compound  symmetry  theory  remark  result
Zn4Rh2La  I4/mmm  MACE-MPA-0 (machine-learned potential)  -  modulus of rigidity (Hill average) 35.57 GPa; E_VRH 95.86 GPa; elastic stiffness constant C11 151.1 GPa; elastic stiffness constant C12 100.3 GPa; elastic stiffness constant C13 60.26 GPa; elastic stiffness constant C33 198.4 GPa
AlCa2Si3  Imm2  PET-OMat-S (machine-learned potential)  -  modulus of rigidity (Hill average) 31.14 GPa; E_VRH 79.20 GPa; ν_VRH 0.272; longitudinal wave velocity of the polycrystalline aggregate 6.341 km s⁻¹; aggregate shear-wave velocity VS 3.551 km s⁻¹; Debye temperature (elastic) 423.5 K
Al2In2N3Sb  Cm  PET-MAD-S 1.6 (machine-learned potential)  -  modulus of rigidity (Hill average) 38.70 GPa; E_VRH 102.3 GPa; ν_VRH 0.322; longitudinal wave velocity of the polycrystalline aggregate 5.158 km s⁻¹; aggregate shear-wave velocity VS 2.643 km s⁻¹; Debye temperature (elastic) 344.4 K
AgSc5Se8  F-43m  PET-MAD-S 1.6 (machine-learned potential)  -  modulus of rigidity (Hill average) 16.91 GPa; E_VRH 46.48 GPa; elastic stiffness constant C11 75.82 GPa; elastic stiffness constant C12 54.57 GPa; elastic stiffness constant C44 23.09 GPa; ν_VRH 0.374
AlRaO6I  P312  PET-MAD-S 1.6 (machine-learned potential)  -  modulus of rigidity (Hill average) 50.65 GPa; E_VRH 128.7 GPa; elastic stiffness constant C11 203.6 GPa; elastic stiffness constant C12 78.56 GPa; elastic stiffness constant C13 50.75 GPa; elastic stiffness constant C33 115.9 GPa
ordered Hg0.2Cd0.8S0.2Te0.8  R3m  PET-MAD-S 1.6 (machine-learned potential)  -  modulus of rigidity (Hill average) 12.61 GPa; E_VRH 34.30 GPa; elastic stiffness constant C11 61.46 GPa; elastic stiffness constant C12 30.89 GPa; elastic stiffness constant C13 28.25 GPa; elastic stiffness constant C33 69.10 GPa
ordered Cd0.6Zn0.4Se0.4S0.4Te0.2  Imm2  PBEsol  -  modulus of rigidity (Hill average) 19.99 GPa; E_VRH 53.65 GPa; frequency of the highest optical mode at Γ in the computed cell 310.2 cm-1; mixing energy relative to Cd3Zn2Se4Te and Cd3Zn2S4Te in the Imm2 structure -1.015 meV per atom; ν_VRH 0.342; longitudinal wave velocity of the polycrystalline aggregate 3.931 km s⁻¹
MoTa2Si  P4_2/mmc  PET-OMAD-S (machine-learned potential)  -  modulus of rigidity (Hill average) 109.8 GPa; E_VRH 280.7 GPa; elastic stiffness constant C11 384.3 GPa; elastic stiffness constant C12 114.9 GPa; elastic stiffness constant C13 122.3 GPa; elastic stiffness constant C33 410.6 GPa
Tl3AgAs2Se2  P-4m2  PBEsol  -  modulus of rigidity (Hill average) 15.08 GPa; E_VRH 40.91 GPa; elastic stiffness constant C11 73.99 GPa; elastic stiffness constant C12 28.88 GPa; elastic stiffness constant C13 41.34 GPa; elastic stiffness constant C33 56.09 GPa
Ba2AlNbO6  Fm-3m  MACE-MPA-0 (machine-learned potential)  -  modulus of rigidity (Hill average) 93.32 GPa; E_VRH 234.1 GPa; ν_VRH 0.254; longitudinal wave velocity of the polycrystalline aggregate 6.735 km s⁻¹; aggregate shear-wave velocity VS 3.867 km s⁻¹; Debye temperature (elastic) 543.1 K
VTaSe5  P-1  PET-MAD-S 1.6 (machine-learned potential)  -  modulus of rigidity (Hill average) 42.12 GPa; E_VRH 98.59 GPa; ν_VRH 0.171; longitudinal wave velocity of the polycrystalline aggregate 3.966 km s⁻¹; aggregate shear-wave velocity VS 2.500 km s⁻¹; Debye temperature (elastic) 292.1 K
Lu4N3  I4/mmm  SevenNet-0 (machine-learned potential)  -  modulus of rigidity (Hill average) 74.80 GPa; E_VRH 192.1 GPa; elastic stiffness constant C11 262.5 GPa; elastic stiffness constant C12 90.54 GPa; elastic stiffness constant C13 89.15 GPa; elastic stiffness constant C33 273.4 GPa
SrMgPdSnGe  C2221  PET-OMat-S (machine-learned potential)  -  modulus of rigidity (Hill average) 25.40 GPa; E_VRH 65.95 GPa; frequency of the highest optical mode at Γ in the computed cell 275.1 cm-1; mixing energy relative to SrMgPdGe2 and SrMgPdSn2 in the I-4m2 structure 3.319 meV per atom; ν_VRH 0.298; longitudinal wave velocity of the polycrystalline aggregate 3.908 km s⁻¹
Na4AuIBrCl  P2/m  PBEsol  -  modulus of rigidity (Hill average) 10.78 GPa; E_VRH 27.52 GPa; frequency of the highest optical mode at Γ in the computed cell 195.6 cm-1; mixing energy relative to Na4AuBr2Cl and Na4AuI2Cl in the P2/m structure -2.818 meV per atom; ν_VRH 0.277; longitudinal wave velocity of the polycrystalline aggregate 2.906 km s⁻¹
AlZrGe  P-62m  PET-OMat-S (machine-learned potential)  doubtful: the cell is unstable against strain in DFT  modulus of rigidity (Hill average) 28.34 GPa; E_VRH 78.08 GPa; elastic stiffness constant C11 134.9 GPa; elastic stiffness constant C12 102.2 GPa; elastic stiffness constant C13 75.63 GPa; elastic stiffness constant C33 182.3 GPa
InGa3Al4As8  R3m  MACE-MPA-0 (machine-learned potential)  -  modulus of rigidity (Hill average) 31.11 GPa; E_VRH 81.31 GPa; elastic stiffness constant C11 122.0 GPa; elastic stiffness constant C12 49.79 GPa; elastic stiffness constant C13 39.29 GPa; elastic stiffness constant C33 130.6 GPa